Task: estimate the PET-OMat-S (machine-learned potential) result for K2Ta2Se3S (space group P3m1).
Answer: K0 64 GPa